Calculated properties

transition-state theory on optB88-vdW//r²SCAN+rVV10 gives the reaction BCl3 → BCl2* + Cl* on bare Si0.5Ge0.5(100), with buckled dimers (p(2×2)) (1.22 nm² cell, gas at 10 Pa) (remark: r2SCAN+rVV10 missed its lab check on sticking probabilities; no saddle was found; one random arrangement of the alloy) a log10 of the forward rate per site in s⁻¹, ignoring the reverse reaction (250 °C) of 4.3.
HSE06 on r²SCAN geometries gives an In atom (bonded to 6 O at 2.06 to 2.37 Å) in amorphous indium gallium oxide with an atomic In:Ga ratio of 2:1 (defect-free, quenched sample 1) (remark: such values missed their lab check, which had only other elements; a learned potential made the glass) a quadrupole coupling C_Q of ¹¹⁵In of -256 MHz.
r²SCAN ΔSCF on r²SCAN+rVV10 geometries gives a surface Ir atom (bonded to 9 Ir, and to Cl and Mo of the adsorbate; 0.1 Å above the adsorbate-free surface's top heavy atom) beside reacted MoOCl4 (split into Cl3MoO (on Ir) and Cl (on Ir)) on Ir(111) (clean surface) (coverage 0.98 per nm²) (remark: its lab check passed, but had no case like this; other products may be lower) a core-level Ir 4f7/2 binding energy (from the Fermi level, calibrated to one measured line) of 60.55 eV, a core-level Ir 4f7/2 binding-energy shift (relative to the substrate's own line) of -0.26 eV, an initial-state part of the Ir 4f7/2 shift (relative to the substrate's own line) of -0.27 eV and a final-state (screening) part of the Ir 4f7/2 shift (relative to the substrate's own line) of 0.01 eV.
one-shot HSE06 on r²SCAN+rVV10 orbitals and geometries predicts that a slab model of the orthorhombic Pca21 ZrO2 (110) surface (free-standing, 8 cation layers) (polar axis c, with 1 × (3 O replaced by 2 N) on each face per 37 Å² cell) (remark: not checked against measurements; the k-mesh can miss a band edge) has an ionisation energy (mean of both faces) of 5.87 eV, an electron affinity (mean of both faces) of 1.55 eV and a calculated band gap (counting any surface states) of 4.32 eV.
optB88-vdW//r²SCAN+rVV10 predicts that the reaction SiH3(NSi2H6) → SiH3* + NSi2H6* on bare Cu(111) slab (0.88 nm² cell) (remark: not checked against measurements) has a reaction energy (from the separated reactants to the adsorbed products) of -0.08 eV.
LAK predicts that LaAg3Al2 (P6/mmm) (r2SCAN structure) has a product ρλ of resistivity and mean free path (constant mean free path, along a) of 16.7 ×10⁻¹⁶ Ω m², a product ρλ of resistivity and mean free path (constant mean free path, along c) of 11.7 ×10⁻¹⁶ Ω m² and a product ρλ of resistivity and mean free path (constant mean free path, from the conductivity's mean over directions) of 14.6 ×10⁻¹⁶ Ω m².
harmonic transition-state theory on rev-vdW-DF2 gives the elementary step Co(CH3N(CH2)CH2CH2N(CH3)CH3)Cl2* ⟶ CoCl2* + CH3N(CH2)CH2CH2N(CH3)CH3* on Co/Si-terminated CoSi(100) (remark: this method missed its lab check on barriers; no saddle, as the path falls straight to the products) a log10 of the forward rate constant in s⁻¹ (200 °C) of 12.5, a log10 of the forward rate constant in s⁻¹ (300 °C) of 12.6, a log10 of the forward rate constant in s⁻¹ (400 °C) of 12.7 and a log10 of the backward rate constant in s⁻¹ (300 °C, per site at unit coverages) of 9.7.
DD-RSH-CAM predicts that a substitutional Y impurity at the Si site in zircon-type hafnium silicate (remark: this charge state isn't settled) has a distance from the Y atom to its nearest neighbour, O (charge -1) of 1.99 Å and a displacement of the Y atom from the lattice site (charge -1) of 0.01 Å.
r2SCAN meta-GGA gives an In atom (neighbours O at 2.06, 2.10, 2.12, 2.14 and 2.21 Å; nearest metal Ga at 3.08 Å; 5.08 Å from the defect) at an O vacancy (charge +1; the missing O was bonded to 1 In, 1 Ga and 2 Zn; nearest metals Ga at 1.7 Å, In at 2.4 Å, Zn at 2.4 Å, Zn at 2.9 Å and Zn at 3.4 Å) in amorphous InGaZnO4 quenched at 270 K/ps (remark: not checked against measurements; a learned potential made the glass; the structure isn't a minimum in HSE06; this method's Ga and In couplings were 30 to 70% too small in two measured radicals; the isotropic part lacks core polarization; this form is never the stable one in HSE06) an isotropic ¹¹⁵In hyperfine coupling of 66.1 MHz, a principal ¹¹⁵In hyperfine value (smallest in size) of 64.6 MHz, a principal ¹¹⁵In hyperfine value (middle in size) of 65.0 MHz and a principal ¹¹⁵In hyperfine value (largest in size) of 68.8 MHz.
PBEsol ΔSCF on r²SCAN+rVV10 geometries gives a surface Ni atom (bonded to 4 Si, and to Br of the adsorbate; 0.2 Å above the adsorbate-free surface's top heavy atom) beside intact adsorbed SiBr4 on bare (010) surface of NiSi (space group Pnma, b < a and b < c) (coverage 0.89 per nm²) (remark: its lab check passed, but had no case like this; the thin slab distorts; the surface is metastable, as it has a lower form; its calibration, in a metal, may not carry over; at best metastable, as a reacted form is lower) a core-level Ni 2p3/2 binding energy (from the Fermi level, calibrated to one measured line) of 852.87 eV.
r²SCAN + Boltzmann transport with electron-phonon scattering predicts that rock-salt YBi (Fm-3m) (remark: this method missed its lab check on Hall coefficients for a constant mean free path; without dispersion, so weakly bound layers or chains may lie too far apart) has an ordinary weak-field Hall coefficient at 295 K (negative if electron-like) of 10.5 ×10⁻¹⁰ m³/C and a phonon-limited Hall mobility at 295 K of 38 cm²/(V s).
r2SCAN meta-GGA predicts that the Cl-Sb pair (Cl_i–Sb_Si) in silicon (net spin 1 μB at charge +1 and 0 μB at charge 0, in a metastable form at charge +1) (remark: it has rearranged away from the named sites; one charge is never the lowest (negative U); the pair isn't bound at some charges; such values missed their lab check) has an emission width at 0 K (electron capture at charge +1) of 0.08 eV.
r2SCAN meta-GGA gives a Ga atom (neighbours O at 1.83, 1.84 and 1.85 Å; H at 1.63 Å; nearest metal Ga at 2.75 Å; 1.63 Å from the defect) at an O vacancy holding one H (charge +1; as H on metal; the missing O was bonded to 3 Ga; nearest metals Ga at 1.8 Å, Ga at 1.8 Å, Ga at 2.2 Å, Ga at 3.5 Å and Ga at 3.9 Å) in amorphous indium gallium oxide with an atomic In:Ga ratio of 1:5 (remark: such values missed their lab check; a learned potential made the glass; the sign means little, as η is near 1) a quadrupole coupling C_Q of ⁷¹Ga of -18.2 MHz and a field-gradient asymmetry η of 0.99.
GGA-PBEsol gives palladium at the Σ9 (114)[1-10] symmetric tilt grain boundary in bcc molybdenum (one solute atom per 0.84 nm²) (remark: only its sign in r2SCAN was checked against measurements) a Rice-Wang change in the work of separation per solute atom (negative if embrittling) (solute left where the cleavage finds it) of -0.75 eV.
TASK predicts that Li2AuIn (F-43m) (remark: not checked against measurements) has a Fermi surface area summed over both spins of 30.7 Å⁻², a mean Fermi velocity of 12.2 ×10⁵ m/s and a density of states at the Fermi level of 0.275 states/(eV atom).
rev-vdW-DF2 predicts that silicon replacing one aluminum atom in the outermost layer of the (111) surface of Al3Sc terminated by aluminum and scandium has a height of Si above the clean surface's top atoms of -0.16 Å, a displacement of Si from the lattice site of 0.16 Å, a distance from Si to the nearest Sc of 2.82 Å, a distance from Si to the nearest Al of 2.85 Å, a Bader charge of Si of -1.22 e and a largest displacement of a host atom of 0.08 Å.
r²SCAN+SOC + Boltzmann transport with a constant relaxation time gives MoCoB (Pnma) (r2SCAN structure, axes b < a < c) (remark: the same calculation in r2SCAN missed its lab check on Hall coefficients for a constant mean free path) an ordinary weak-field Hall coefficient at 295 K (negative if electron-like) (field along a) of 9.78 ×10⁻¹⁰ m³/C, an ordinary weak-field Hall coefficient at 295 K (negative if electron-like) (field along b) of 14.8 ×10⁻¹⁰ m³/C, an ordinary weak-field Hall coefficient at 295 K (negative if electron-like) (field along c) of -6.06 ×10⁻¹⁰ m³/C and an ordinary weak-field Hall coefficient at 295 K (negative if electron-like) (averaged over directions) of 6.17 ×10⁻¹⁰ m³/C.
HSE06 on r²SCAN geometries predicts that an O atom (bonded to 4 In; 2.92 Å from the defect) at interstitial H (charge +1; as a hydroxyl; nearest metals In at 2.7 Å, Ga at 2.7 Å, In at 2.7 Å, In at 2.8 Å and In at 2.9 Å) in amorphous In-Ga-Zn oxide (In:Ga:Zn = 4:1:1) (remark: such values missed their lab check; a learned potential made the glass) has a quadrupole coupling C_Q of ¹⁷O of 1.19 MHz.
LAK on r²SCAN geometries gives Ge-doped GaAs (F-43m, 8.1×10²⁰ cm⁻³, 3.7% of As sites substituted) (periodic array of neutral dopants, at the undoped r2SCAN lattice, no spin-orbit coupling) (remark: not checked against measurements) an energy of the conduction valley at L relative to the band edge (undoped host) of 0.272 eV and a change on doping in the energy of the conduction valley at L relative to the band edge of -0.007 eV.
PBEsol on HSE06 geometries predicts that a substitutional O impurity at the As site in gallium arsenide (charge 0, spin 1/2, about C3v symmetry, nucleus: As with 4 Ga at 2.44 to 2.46 Å, 2.46 Å from the atom with the most spin, mean of 3 alike) (remark: this charge is never the stable one; the isotropic part lacks core polarization; in a test radical the isotropic part was over 25% off the all-electron value) has an isotropic ⁷⁵As hyperfine coupling a of 59.2 MHz and an axial ⁷⁵As hyperfine coupling b (A∥ = a + 2b) of 12.5 MHz.
transition-state theory on r²SCAN+rVV10 gives one Cl2 molecule in organosilicate glass (SiCOH) with 25% of its bridges as Si-CH2-Si (Si32C16O48H32 model) (at one cell's bottleneck, in a ring of 8 Si, 1 C and 7 O atoms, centred 1.9 Å from the nearest atom of the undisturbed glass, closest contact Cl to H 2.37 Å) (remark: not checked against measurements; the glass is a bond-switching model; may hold only below about 10^4 Pa; for the intact gas, which may also react with the glass; one of the path's saddles is unconfirmed, so the barrier may be too low; uncertain by an order of magnitude or more; a real film may be far more permeable) a log10 of the permeability in mol/(m s Pa) (that cell's, dilute gas, 25 °C) of -82.6.
RPBE-D3//r²SCAN+rVV10 predicts that atomic H adsorbed on fluorinated hexagonal La2O3(0001), with 15.0 F per nm² (coverage 0.83 per nm²) (remark: not checked against measurements; one of several forms of this termination; the surface is metastable, as it has a lower form) has an adsorption energy (negative if bound) of -0.86 eV and an adsorption energy (against half a free H2 molecule) of 1.43 eV.
r²SCAN+rVV10//rev-vdW-DF2 gives the reaction Si2* → 2 Si* on Si-terminated PtSi(011) (axes b < a < c) (remark: the same calculation in rev-vdW-DF2 missed its lab check) an activation barrier from the adsorbed reactant of 0.58 eV.
rev-vdW-DF2 gives a layer of surface-bound SiH3 on (131)-oriented C54-TiSi2 with silicon–titanium termination (unit cell with a < b < c) (1.11 nm² cell) a work function (3.6 per nm²) of 4.63 eV, a mean Bader charge per adsorbate (3.6 per nm²) of -0.27 e, a work function (4.5 per nm²) of 4.56 eV, a mean Bader charge per adsorbate (4.5 per nm²) of -0.27 e, a work function (5.4 per nm²) of 4.48 eV and a mean Bader charge per adsorbate (5.4 per nm²) of -0.26 e.